| Crystal | Symmetry | Case | Theory | Volume [Å^3/atom] |
|---|---|---|---|---|
| ScHf5N6 | C2/m | at 4 GPa | r2SCAN meta-GGA | 11.3 |
| MgZnSi2O6 | P3m1 | - | r2SCAN meta-GGA | 9.5 |
| C9H7N3OTe | P-1 | - | rVV10 | 11.0 |
| CaCdGa$_3$ | I$\bar{4}$m2, tetragonal | - | DFT (PBEsol) | 20.5 |